Calculated properties

## MnFePt2Ni2 [P2]
r2SCAN meta-GGA results
net spin moment: 0.00 μB/atom

## Mn2FeCoC4 [I-4], uniaxial strain ∥ [001]: -3.6%
optB86b-vdW results
net spin moment: 0.13 μB/atom